{"compound": "the gas-phase dissociative ionization e⁻ + Ni(PF3)4 → Ni(PF3)3 + PF3⁺ + 2 e⁻", "method": "PBE0-D3(BJ)//ωB97X-D3(BJ)", "remark": "not checked against measurements", "thermochemical onset at 0 K [eV]": 12.76}
{"compound": "SnCl2(O2CH)⁺ + Cl + 2e⁻ channel in electron ionization of gaseous SnCl3(O2CH)", "method": "ωB97M-V//ωB97X-D3(BJ)", "remark": "not checked against measurements", "thermochemical onset at 0 K [eV]": 11.42}
{"compound": "Si2Cl6 adsorbed on the bare (0001) facet of Ru", "system": "coverage 0.99 per nm², intact", "method": "r²SCAN+rVV10", "remark": "at best metastable, as a reacted form is lower in r2SCAN+rVV10", "sum of the net atomic Bader charges over the adsorbate [e]": -0.10, "adsorption-induced work function change [eV]": -0.93}
{"compound": "bare (110)-oriented molybdenum surface", "system": "surface Mo atom (bonded to 2 H and 10 Mo; level with the adsorbate-free surface's top heavy atom; one of 2 alike) beside reacted H2 (split into 2 × H (on Mo)), coverage 0.89 per nm²", "method": "RPBE ΔSCF on r²SCAN+rVV10 geometries", "remark": "other products may be lower", "Mo 3d5/2 core-electron binding energy (CEBE) from EF on a scale anchored to one measured line [eV]": 227.81, "binding energy offset of the molybdenum 3d5/2 photoemission peak from the substrate's own peak [eV]": -0.09}
{"compound": "vacancy-compensated Ca-doped wurtzite AlN (Ca on 6.25% of cation sites, vacancies on 2.08% of N sites)", "system": "stress-free, one quasi-random Al45Ca3N47 cell, single domain", "method": "PBEsol", "remark": "not checked against measurements", "C11 [GPa]": 316, "C12 [GPa]": 118, "C13 [GPa]": 88, "C33 [GPa]": 261, "C44 [GPa]": 95}
{"compound": "(0001) surface of β-Si3N4 with 6.0 OH and 6.0 NH groups per square nanometre", "system": "(dimethylamino)trimethylsilane adsorbed, 1.50 nm² cell", "method": "optB88-vdW//r²SCAN+rVV10", "remark": "not checked against measurements; the slab has a lower form", "molecular E_ads, negative for exothermic adsorption [eV]": -1.10}
{"compound": "bimolecular gas-phase addition step H2 + WO2Cl2 → WH(O)(OH)Cl2", "method": "transition-state theory with Eckart tunneling on ωB97M-V//ωB97X-D3(BJ)", "remark": "not checked against measurements; may be far slower at low pressure", "log10(k∞/k_coll) at 100 °C": -23.7, "log10(k∞/k_coll) at 200 °C": -19.6, "log10(k∞/k_coll) at 300 °C": -16.9, "log10(k∞/k_coll) at 400 °C": -14.9}
{"compound": "amorphous In-Ga-Zn oxide (In:Ga:Zn = 2:1:2)", "system": "O atom (bonded to 2 In and 2 Zn; 2.99 Å from the defect) at an O vacancy holding one H (charge +1; as H on metal; the missing O was bonded to 1 In, 1 Ga and 1 Zn; nearest metals Ga at 1.6 Å, Zn at 2.0 Å, In at 2.4 Å, Zn at 3.5 Å and Zn at 3.7 Å)", "method": "LAK on r²SCAN geometries", "remark": "such values missed their lab check; a learned potential made the glass", "¹⁷O NMR quadrupolar coupling parameter C_Q [MHz]": -2.97}
{"compound": "layer of P(ads) on Si-terminated hex-MoSi2(10-11)", "system": "1.07 nm² cell", "method": "rev-vdW-DF2", "remark": "the surface itself rearranges", "Φ at 7.5 adsorbates per nm² [eV]": 4.99, "layer-averaged Bader charge of the adsorbates at a surface density of 7.5 nm⁻² [e]": -0.69, "Φ at 9.4 adsorbates per nm² [eV]": 4.98, "layer-averaged Bader charge of the adsorbates at a surface density of 9.4 nm⁻² [e]": -0.67, "Φ at 11.2 adsorbates per nm² [eV]": 4.83, "layer-averaged Bader charge of the adsorbates at a surface density of 11.2 nm⁻² [e]": -0.59}
{"compound": "Al3Sc", "space_group": "Pm-3m", "system": "randomly placed interstitial O atoms, 5.8 per 100 lattice sites", "method": "r²SCAN on PBEsol geometries", "N(EF) [states/(eV atom)]": 0.32}
{"compound": "Zn-Ti co-doped h-BN-like GaN (16.7% Zn, 16.7% Ti of cation sites), constrained to be planar", "system": "stress-free, one quasi-random Ga32Zn8Ti8N48 cell", "method": "LDA", "remark": "not checked against measurements", "a-axis lattice constant [Å]": 3.318, "unit-cell dimension along the c axis [Å]": 4.571}
{"compound": "free-standing (001) slab of nonpolar orthorhombic (Pbcn) Hf0.5Zr0.5O2 with 6 cation layers", "system": "indexed on a 5.0 × 5.7 × 5.2 Å cell, Hf and Zr in alternate planes, with 2 H2O taken up on each face per 28 Å² cell", "method": "LDA on r²SCAN+rVV10 geometries", "remark": "not checked against measurements; sensitive to the arrangement of H", "absolute value of the vacuum-level discontinuity across the film [eV]": 0.01}
{"compound": "gas-phase dissociative electron attachment e⁻ + InMe(NH2)2 → In(NH2)2 + CH3⁻", "method": "r²SCAN-D4//ωB97X-D3(BJ)", "remark": "not checked against measurements", "thermochemical onset at 0 K [eV]": 2.53}
{"compound": "antipolar orthorhombic (Pbca) ZrO2 doped with 6.25 cat.% Ce", "system": "clamped to the polar phase's (111) plane at +3% biaxial strain, in its own lowest orientation, one quasi-random Zr30Ce2O64 cell", "method": "r²SCAN", "remark": "not checked against measurements", "energy difference from the polar Pca2_1 film, E − E_film(Pca2_1) [meV per formula unit]": 10.9}
{"compound": "α-Ga2O3", "space_group": "R-3c", "system": "H on O's site, charge +1, no free-carrier scattering, 1e20 defects/cm³, averaged over directions", "method": "PBEsol (partly with r²SCAN force constants) + T-matrix and Boltzmann transport", "remark": "the same calculation in r2SCAN missed its lab check on dopants that give free carriers; the defect's scattering is probably a little low", "phonon thermal conductivity at 200 K [W m⁻¹ K⁻¹]": 23.4, "phonon thermal conductivity at 400 K [W m⁻¹ K⁻¹]": 10.4, "phonon thermal conductivity at 600 K [W m⁻¹ K⁻¹]": 6.86}
{"compound": "Te-substituted Si3Ge (P-4m2, 12.5% of the Ge sublattice, dopant concentration 1.5×10²¹ cm⁻³)", "system": "ordered alloy, periodic array of neutral dopants, at the undoped r2SCAN lattice, no spin-orbit coupling", "method": "LAK on r²SCAN geometries", "remark": "not checked against measurements", "energy of the conduction valley at 0.33 of the way from Γ to Z relative to the band edge (undoped host) [eV]": 0.156, "change on doping in the energy of the conduction valley at 0.33 of the way from Γ to Z relative to the band edge [eV]": 0.229}
{"compound": "H-covered 4H-SiC(0001) with bilayer steps", "system": "reaction CH4(g) + H* → CH3* + H2(g) (exchange with a surface group; the two bonds swap partners) at a surface C atom at a step's edge, 2.62 nm² cell", "method": "ωB97M-V//r²SCAN+rVV10", "remark": "not checked against measurements", "adsorption energy of the reactant before it reacts (negative values mean binding) [eV]": -0.17, "reaction energy with both reactants and products at infinite separation [eV]": 1.19}
{"compound": "amorphous phase of Hf2Si2O5N2", "system": "reaction Hf-O + H2O → Hf-OH + H-O of one molecule with one Hf-O bond, at one 2.02 Å bond picked for a low transition state, with the attacked Hf bonded to 3 O and 2 N, and the leaving O to 3 Hf at angles of 122° and 133° to the bond", "method": "rev-vdW-DF2 on r²SCAN+rVV10 geometries", "remark": "the same calculation in r2SCAN+rVV10 missed its lab check on reaction energies; a learned potential made the glass; other bonds change too; the search is unsure in glasses with a metal; the attacked bond doesn't fully break", "ΔE_rxn (vs. free molecule + empty glass, negative = favourable) [eV]": -1.80}
{"compound": "hydrolytic cleavage by H3O⁺(aq) of the P–O bond in PH(O)(OCH2CH3)-OCH2CH3", "system": "3 further explicit waters, etchant at 1 mol/L, associative path", "method": "ωB97M-V/C-PCM//B3LYP-D4", "remark": "this method missed its lab check; the change with temperature is unreliable; a lower path may exist; probably too high, as the hydronium must stay beside the bond", "base-10 logarithm of the per-bond Eyring rate in s⁻¹ at 80 °C and an etchant concentration of 1 mol L⁻¹": -5.8, "base-10 logarithm of the per-bond Eyring rate in s⁻¹ at 160 °C and an etchant concentration of 1 mol L⁻¹": -4.0}
{"compound": "In2O3 (amorphous)", "system": "In atom (neighbours O at 2.04, 2.05, 2.07 and 2.14 Å; nearest metal In at 3.38 Å; 2.38 Å from the defect) at an O vacancy (charge +1; the missing O was bonded to 4 In; nearest metals In at 2.0 Å, In at 2.3 Å, In at 2.4 Å, In at 2.8 Å and In at 4.0 Å)", "method": "LAK on r²SCAN geometries", "remark": "not checked against measurements; a learned potential made the glass; it may ionize in a larger cell; the isotropic part lacks core polarization; this form is never the stable one in HSE06", "¹¹⁵In isotropic hyperfine coupling constant [MHz]": 51.0, "smallest-magnitude principal value of the ¹¹⁵In hyperfine tensor [MHz]": 46.0, "principal value of A(¹¹⁵In) with the second-largest magnitude [MHz]": 47.0, "¹¹⁵In HFCC (largest-magnitude principal component) [MHz]": 62.0}
{"compound": "SiO2(101) surface in the α-cristobalite phase with a silanol number of 4.9 OH/nm² (single silanols)", "system": "etch step (*CH2)SiF2(CH3) + HCl(g) → *CH3 + SiClF2(CH3)(g) (HCl breaking the last Si-C back bond), 1.63 nm² cell", "method": "transition-state theory on HSE06-D3(BJ)//r²SCAN+rVV10 with a ωB97M-V cluster correction", "remark": "r2SCAN+rVV10 missed its lab check on barriers", "decadic logarithm of the barrier-crossing frequency per vacant site in s⁻¹ from the gas at 1 Torr and 25 °C": -23.6, "decadic logarithm of the barrier-crossing frequency per vacant site in s⁻¹ from the gas at 1 Torr and 250 °C": -12.4, "decadic logarithm of the barrier-crossing frequency per vacant site in s⁻¹ from the gas at 1 Torr and 600 °C": -6.4, "log base 10 of the per-second reaction rate constant of the adsorbed species at 25 °C": -20.7, "log base 10 of the per-second reaction rate constant of the adsorbed species at 250 °C": -6.6, "log base 10 of the per-second reaction rate constant of the adsorbed species at 600 °C": 0.9}
{"compound": "surface dissociation step CH3C(CH2)NC(CH3)N* + * → CH3C(CH)NC(CH3)N* + H* on Al/Ni-terminated NiAl(110)", "method": "harmonic transition-state theory on RPBE//rev-vdW-DF2", "lg(k_fwd/s⁻¹) at 200 °C": 1.7, "lg(k_fwd/s⁻¹) at 300 °C": 3.5, "lg(k_fwd/s⁻¹) at 400 °C": 4.7, "300 °C reverse rate constant per site at unit coverages, log10(k/s⁻¹)": 6.9}
{"compound": "dissociation of adsorbed SiHF3 into adsorbed SiHF2 and an adsorbed F atom on Si-terminated PtSi(011) (axes b < a < c)", "method": "rev-vdW-DF2", "remark": "this method missed its lab check", "activation energy from the adsorbed reactant [eV]": 0.81, "transition-state level on the energy profile, with the gas-phase reactant as zero [eV]": 0.59}
{"compound": "GaInO4Zn", "space_group": "P2/m, #10", "system": "Si_Ga–N_O, Ga and Zn ordered in rows, charge +2, on the O site with 2 Ga at 1.90 Å and 2 Zn at 1.99 to 2.34 Å", "method": "r²SCAN", "Bader charge on a single In atom at 4.1 Å from the defect centre [e]": 1.90, "Bader charge on a single O atom at 4.8 Å from the defect centre [e]": -1.26}
{"compound": "bare (111)-oriented nickel surface", "system": "ordered monolayer of the thiol C4H10S (R-SH → RS* + ½ H2, R = butyl), 3.85 molecules per nm², 1 per cell", "method": "rev-vdW-DF2", "remark": "not checked against measurements; uncertain by about 0.2 μB", "change in spin moment of the ferromagnetic slab upon adsorption [μB per molecule]": -0.4}
{"compound": "interstitial H near the interface of Al2O3 on Si(001)", "system": "7.9 Å into the Si from interface 2, the lower (001) face of Si against Al2O3, bonded to 2 Si at charge +1, bonded to 1 Si at charge -1", "method": "HSE06", "remark": "one site in one model", "net spin magnetic moment in charge state 0 [Bohr magnetons]": 1, "H–Si bond length, the shortest bond of the H atom, in charge state 0 [Å]": 1.626, "q_IAO(H), charge state 0 [e]": -0.11, "largest Hirshfeld-projected spin on any one atom, an Si atom, charge state 0 [Bohr magnetons]": 0.19}
{"compound": "B-for-Ga substitution at the (10-10) 180° domain wall of wurtzite-structure GaN", "system": "the zigzag inversion boundary IDB*, charge 0, one defect per 99 Å² of wall, wall moving held flat", "method": "PBEsol on r²SCAN+rVV10 geometries", "remark": "not checked against measurements", "Ea for the wall step through the defect, easier direction [eV]": 3.085, "ΔE‡ of the domain-wall step through the defect, harder direction [eV]": 3.095, "overall barrier to wall passage through the defect, lower-barrier direction [eV]": 3.476, "overall energy barrier for the domain wall to pass the defect, harder direction [eV]": 3.476, "domain-wall motion barrier without the defect, for the same wall area [eV]": 3.305}
{"compound": "fcc Pt", "system": "Sb_Pt center", "method": "PBEsol", "remark": "this method missed its lab check", "isotropic elastic dipole (positive for lattice expansion) [eV]": 8.2}
{"compound": "HCl adsorbed on the amorphous Al2O3 surface carrying 7.2 OH per square nanometre", "system": "coverage 0.90 per nm², intact", "method": "r²SCAN+rVV10", "remark": "one small patch, and a learned potential made the glass; the surface is metastable, as it has a lower form; at best metastable, as a reacted form is lower in r2SCAN+rVV10", "shortest Cl-H···O hydrogen bond length, from adsorbate H to acceptor O [Å]": 1.75, "maximum change in Cl–H bond length upon adsorption [Å]": 0.044}
{"compound": "Si in place of one Cu atom 3.6 Å below the Cu(100) surface", "method": "BEEF-vdW on rescaled rev-vdW-DF2 geometries", "remark": "the same calculation in rev-vdW-DF2 missed its lab check on pure metals", "ΔE_sub (Si from Si(s), Cu to Cu(s)) [eV]": -0.20, "energy of segregation from the corresponding site 5.4 Å deep to this site (negative if favorable) [eV]": 0.00}
{"compound": "free pair of neutral magnesium and ruthenium atoms", "system": "lowest electronic state found, relative to the separate atoms", "method": "scalar-relativistic ωB97M-V", "remark": "not checked against measurements", "potential energy of interaction with the atoms 0.5 Å apart [eV]": 1026.9, "potential energy of interaction with the atoms 0.6 Å apart [eV]": 574.8, "potential energy of interaction with the atoms 0.7 Å apart [eV]": 347.3, "potential energy of interaction with the atoms 0.8 Å apart [eV]": 220.7, "potential energy of interaction with the atoms 0.9 Å apart [eV]": 141.9, "potential energy of interaction with the atoms 1 Å apart [eV]": 90.95}
{"compound": "a-Ta2O5 slab with 4.7 surface OH per nm²", "system": "reaction O-H* + MoCl5 → O-MoCl4* + HCl at a full inhibitor layer of bis(dimethylamino)dimethylsilane (bound by SiMe2(NMe2)2 + H* → SiC4H12N* + C2H7N; 3.1 per nm²), less one molecule per cell,, 1.27 nm² cell, gas at 10 Pa", "method": "transition-state theory on r²SCAN+rVV10", "remark": "not checked against measurements; an unconfirmed saddle; one patch of a glass that a learned potential made; other bonds change too; the adsorbed precursor is ionized, so this holds only at about one per cell; the slab has a lower form; with estimated vibrations", "log10 of the net turnover frequency in s⁻¹ at 250 °C, neglecting competing reactions": 4.1, "log10 of the net turnover frequency in s⁻¹ at 400 °C, neglecting competing reactions": 3.7, "log10 of the net turnover frequency in s⁻¹ at 550 °C, neglecting competing reactions": 3.0}